First-principles data

Mg3PdCu8 (space group P-4m2) (+4.5% shear strain between [100] and [001]) was studied in revPBE, where its mean density of states in a window of roughly ±0.4 eV centred on EF equals 0.349 states/eV per atom.